DFT results

Nb₂Te (P4/nmm, No. 129)
functional: r²SCAN+D4
shear modulus: 33 GPa
Young's modulus: 84 GPa

HfNb₃C₄ (C2/m, No. 12)
functional: DFT (r2SCAN)
formation energy: -0.8 eV/atom

Ca2TaMoO6 (P21/c), (010) surface
functional: DFT (r2SCAN)
surface energy: 1.5 J/m2

ErAgSn (P6₃mc, No. 186), (101̄2) surface
functional: RPBE
remark: on the Sn side of (10−12), O next to Er, H to Er and Sn
barrier to splitting adsorbed H2O in RPBE: 0.29 eV
transition-state energy for splitting H2O in RPBE: -0.489 eV
energy of H2O's fragments side by side in RPBE: -1.88 eV